At the PBEsol level, Ba3Pd2Au3 [Cmcm] shows a volume of 27.7 Å^3/atom. At the anisotropic Eliashberg theory in PBEsol level, Sc5SeS4 [R-3m] shows a Tc (aniso. Eliashberg) of 5.6 K.